Simulation summary

At the r2SCAN level, ZrNi2Si [P6_3/mmc, hexagonal] shows a closest Ni–Si contact distance of 2.37 Å and a closest Ni–Zr contact distance of 2.67 Å. According to r2SCAN, AlCu [P2_1/m, monoclinic] has a closest Cu–Al contact distance of 2.47 Å. According to r2SCAN+rVV10, Zr3Se4 [P63/m] has a closest Zr–Se contact distance of 2.69 Å. According to r2SCAN, ScGe2 [I4_1/amd, tetragonal] has a smallest germanium–germanium separation d_min of 2.54 Å and a closest Sc–Ge contact distance of 2.80 Å. According to r2SCAN, Ga2CuZr [Cmcm, orthorhombic] has a closest Cu–Ga contact distance of 2.52 Å and a closest Zr–Ga contact distance of 2.82 Å. According to r2SCAN+rVV10, C13H17FO3S [P21] has a closest C–H contact distance of 1.08 Å, a smallest carbon–carbon separation d_min of 1.39 Å, a closest C–F contact distance of 1.41 Å, a closest O–S contact distance of 1.44 Å and a closest C–O contact distance of 1.47 Å. According to r2SCAN, SnSr [Pnma, orthorhombic] has a smallest tin–tin separation d_min of 2.93 Å and a closest Sr–Sn contact distance of 3.44 Å. At the r2SCAN+rVV10 level, SnHg2Rb2Br8 [C2/m, monoclinic] shows a closest Hg–Br contact distance of 2.47 Å, a closest Sn–Br contact distance of 2.90 Å and a closest Rb–Br contact distance of 3.47 Å. At the r2SCAN level, Ti3Rb2O7 [P2_1/m, monoclinic] shows a closest Ti–O contact distance of 1.74 Å and a closest Rb–O contact distance of 2.76 Å. According to r2SCAN, CaNi4SbAs2 [P4/mmm] has a closest Ni–As contact distance of 2.32 Å, a closest Ni–Sb contact distance of 2.52 Å and a closest Ca–Ni contact distance of 3.15 Å. At the r2SCAN+rVV10 level, As2P [C2/m] shows a closest As–P contact distance of 2.36 Å. According to r2SCAN, PdGe14Si17 [Pm, monoclinic] has a closest Pd–Si contact distance of 2.31 Å, a smallest silicon–silicon separation d_min of 2.35 Å and a closest Ge–Si contact distance of 2.38 Å. According to r2SCAN, WSrON2 [P2_1/c, monoclinic] has a closest W–N contact distance of 1.81 Å, a closest W–O contact distance of 1.97 Å and a closest Sr–O contact distance of 2.57 Å. At the r2SCAN+U level, Sr8Mg3FeMo4O24 [C2/m] shows a closest Mo–O contact distance of 1.91 Å, a closest Fe–O contact distance of 2.05 Å, a closest Mg–O contact distance of 2.05 Å and a closest Sr–O contact distance of 2.59 Å. According to r2SCAN+U, Fe2CsF6 [C2/m, monoclinic] has a closest Fe–F contact distance of 1.93 Å and a closest Cs–F contact distance of 3.15 Å. According to r2SCAN, CaLa2Rh9 [R-3m] has a smallest rhodium–rhodium separation d_min of 2.59 Å, a closest La–Rh contact distance of 3.05 Å and a closest Ca–Rh contact distance of 3.06 Å. At the r2SCAN level, NbBa5N5 [Pbcm, orthorhombic] shows a closest Nb–N contact distance of 1.95 Å and a closest Ba–N contact distance of 2.55 Å. According to r2SCAN, Ca3Fe2Sn7 [Cmmm] has a closest Fe–Sn contact distance of 2.53 Å and a closest Ca–Sn contact distance of 3.29 Å. At the r2SCAN level, SrAlF5 [P212121] shows a closest Al–F contact distance of 1.77 Å and a closest Sr–F contact distance of 2.44 Å. At the r2SCAN level, SnIn3Pt4Y2 [P-4m2, tetragonal] shows a closest Pt–In contact distance of 2.60 Å, a closest Pt–Sn contact distance of 2.75 Å and a closest Y–Pt contact distance of 3.18 Å. At the r2SCAN level, PtCo2Ti2 [Cmcm, orthorhombic] shows a closest Ti–Co contact distance of 2.40 Å and a closest Ti–Pt contact distance of 2.71 Å. According to r2SCAN, CaSrOTe [P4/nmm, tetragonal] has a closest Ca–O contact distance of 2.39 Å, a closest Sr–O contact distance of 2.42 Å and a closest Sr–Te contact distance of 3.26 Å. At the r2SCAN level, CrPbLi4O6 [C2, monoclinic] shows a closest Cr–O contact distance of 1.84 Å, a closest Li–O contact distance of 1.96 Å and a closest Pb–O contact distance of 2.14 Å. According to r2SCAN+U, CoGa2TeO6 [C2/c] has a closest Ga–O contact distance of 1.82 Å, a closest Te–O contact distance of 1.99 Å and a closest Co–O contact distance of 2.03 Å.